Calculated properties

Cd2NaO4Y in I4/mmm was studied in DFT-r2SCAN, where its volume equals 13.1 Å³/atom.